crystal & space group & system & theory & result & measured \\
\hline
CaSn2Se5 & Cmcm, orthorhombic & - & r2SCAN+rVV10 & mass per unit volume 5.50 g/cm^3; cohesive energy 3.65 eV atom⁻¹ & - \\
Li3BiZn2O6 & C2/m, monoclinic & - & r2SCAN meta-GGA & mass per unit volume 6.29 g/cm^3; ΔE vs. competing phases 18 meV atom⁻¹; cohesive energy 3.89 eV atom⁻¹ & - \\
A15 Ta3Pt & - & - & r2SCAN meta-GGA & mass per unit volume 17.80 g/cm^3; cohesive energy 7.85 eV atom⁻¹; DOS at the Fermi level 1.23 per eV per atom & - \\
Ta3BC2 & Cmcm & - & revTPSS & mass per unit volume 14.39 g/cm^3; DOS at the Fermi level 0.22 per eV per atom & - \\
RbRuF4 & Amm2 & - & r2SCAN meta-GGA & mass per unit volume 4.39 g/cm^3; ΔE vs. competing phases 84 meV atom⁻¹; cohesive energy 4.05 eV atom⁻¹ & - \\
Cs2Cu3Au3S4 & Cm, monoclinic & - & r2SCAN+rVV10 & mass per unit volume 7.40 g/cm^3; ΔE vs. competing phases 118 meV atom⁻¹; cohesive energy 3.61 eV atom⁻¹ & - \\
TaW2ReAs & P4/nmm, tetragonal & - & r2SCAN meta-GGA & mass per unit volume 16.72 g/cm^3; cohesive energy 6.99 eV atom⁻¹; DOS at the Fermi level 0.499 per eV per atom & - \\
K3Mg2SbO6 & C2/m, monoclinic & - & r2SCAN+rVV10 & mass per unit volume 4.13 g/cm^3; ΔE vs. competing phases 3 meV atom⁻¹; cohesive energy 4.38 eV atom⁻¹ & - \\
V3WC3 & I-43m, cubic & - & r2SCAN meta-GGA & mass per unit volume 8.68 g/cm^3; cohesive energy 6.91 eV atom⁻¹; DOS at the Fermi level 0.46 per eV per atom & - \\
KBaPdTaO6 & R3m, rhombohedral & - & r2SCAN+rVV10 & mass per unit volume 7.24 g/cm^3; cohesive energy 5.58 eV atom⁻¹ & - \\
AcPt3 & Pm-3m, cubic & - & r2SCAN meta-GGA & mass per unit volume 16.97 g/cm^3; ΔE vs. competing phases 249 meV atom⁻¹; cohesive energy 5.89 eV atom⁻¹; DOS at the Fermi level 0.57 per eV per atom & - \\
Fe2Pt & Cmmm, orthorhombic & - & r2SCAN meta-GGA & mass per unit volume 12.63 g/cm^3; ΔE vs. competing phases 33 meV atom⁻¹; cohesive energy 5.22 eV atom⁻¹; DOS at the Fermi level 0.59 per eV per atom & - \\
Fe2Cr4O15 & C2, monoclinic & - & r2SCAN+U+rVV10 & mass per unit volume 2.94 g/cm^3; ΔE vs. competing phases 70 meV atom⁻¹ & - \\
Ho2ScIr2Si3 & Cmcm, orthorhombic & - & r2SCAN meta-GGA & mass per unit volume 9.69 g/cm^3; ΔE vs. competing phases 35 meV atom⁻¹; DOS at the Fermi level 0.40 per eV per atom & - \\
Ti2Pb2N & P-3m1, trigonal & - & r2SCAN meta-GGA & mass per unit volume 8.87 g/cm^3; cohesive energy 4.73 eV atom⁻¹; DOS at the Fermi level 0.484 per eV per atom & - \\
LiGdCd10O8S4 & P1 & - & r2SCAN meta-GGA & mass per unit volume 5.98 g/cm^3; ΔE vs. competing phases 143 meV atom⁻¹; cohesive energy 3.38 eV atom⁻¹ & - \\
pyrochlore Nd2Ir2O7 & - & - & r2SCANh & mass per unit volume 9.34 g/cm^3; ΔE vs. competing phases -2 meV atom⁻¹ & - \\
Ag2Al2HTe4 & I222, orthorhombic & spin-restricted & r2SCAN+rVV10 & mass per unit volume 5.65 g/cm^3; cohesive energy 3.10 eV atom⁻¹; DOS at the Fermi level 0.19 per eV per atom & - \\
Gd3Mg2Si3O11N & F222, orthorhombic & - & r2SCAN meta-GGA & mass per unit volume 5.83 g/cm^3; ΔE vs. competing phases 30 meV atom⁻¹; cohesive energy 6.46 eV atom⁻¹ & - \\
La4GaTe3 & Cmmm, orthorhombic & - & r2SCAN+rVV10 & mass per unit volume 6.27 g/cm^3; ΔE vs. competing phases 17 meV atom⁻¹; cohesive energy 5.00 eV atom⁻¹; DOS at the Fermi level 0.50 per eV per atom & - \\
Ca5Zn3Ge4O16 & P-1 & - & r2SCAN meta-GGA & mass per unit volume 4.21 g/cm^3; ΔE vs. competing phases 18 meV atom⁻¹; cohesive energy 5.10 eV atom⁻¹ & - \\
Co2GeSe & Pmn21, orthorhombic & - & r2SCAN+rVV10 & mass per unit volume 8.24 g/cm^3; ΔE vs. competing phases 124 meV atom⁻¹; cohesive energy 4.29 eV atom⁻¹; DOS at the Fermi level 0.35 per eV per atom & - \\
NaLaTa2O7 & Ima2, orthorhombic & - & r2SCAN meta-GGA & mass per unit volume 7.20 g/cm^3; cohesive energy 6.91 eV atom⁻¹ & - \\
Fe2Ni3Al & Cmcm & - & r2SCAN meta-GGA & mass per unit volume 7.65 g/cm^3; ΔE vs. competing phases 42 meV atom⁻¹; cohesive energy 4.74 eV atom⁻¹; DOS at the Fermi level 0.53 per eV per atom & - \\
SrCu2ZnSe3 & Pnma, orthorhombic & - & r2SCAN meta-GGA & mass per unit volume 5.67 g/cm^3; ΔE vs. competing phases 109 meV atom⁻¹; cohesive energy 3.54 eV atom⁻¹ & - \\
KSrMg2Sn2 & P4/nmm, tetragonal & - & r2SCAN+rVV10 & mass per unit volume 3.67 g/cm^3; ΔE vs. competing phases 0 meV atom⁻¹; cohesive energy 2.71 eV atom⁻¹; DOS at the Fermi level 0.33 per eV per atom & - \\
CdTe & P6422, hexagonal & - & r2SCAN+rVV10 & mass per unit volume 6.47 g/cm^3; ΔE vs. competing phases 72 meV atom⁻¹; cohesive energy 2.36 eV atom⁻¹ & CdTe (ZnS type, F-43m): cohesive energy = 99 kcal/mol (atomization enthalpy at 298 K, thermochemical cycle); CdTe (sphalerite, F-43m): density = 5.8569 g/cm³ (298 K, X-ray density) \\
Na2La2Mn2AlO10 & I4/mmm, tetragonal & - & r2SCAN meta-GGA & mass per unit volume 5.39 g/cm^3; cohesive energy 5.51 eV atom⁻¹; DOS at the Fermi level 0.315 per eV per atom & - \\
Mg6AgGa3 & P21/m, monoclinic & - & r2SCAN meta-GGA & mass per unit volume 4.04 g/cm^3; ΔE vs. competing phases 44 meV atom⁻¹; cohesive energy 2.29 eV atom⁻¹; DOS at the Fermi level 0.33 per eV per atom & - \\
CdNiFe15Ge7O32 & Cm, monoclinic & - & r2SCAN+U & mass per unit volume 5.56 g/cm^3; ΔE vs. competing phases 23 meV atom⁻¹; DOS at the Fermi level 0.22 per eV per atom & - \\
ZrIn2 & I41/amd, tetragonal & - & r2SCAN meta-GGA & mass per unit volume 8.02 g/cm^3; ΔE vs. competing phases -11 meV atom⁻¹; DOS at the Fermi level 0.32 per eV per atom & - \\
Rb2HfF6 & C2/m, monoclinic & - & r2SCAN meta-GGA & mass per unit volume 4.38 g/cm^3; cohesive energy 5.13 eV atom⁻¹ & - \\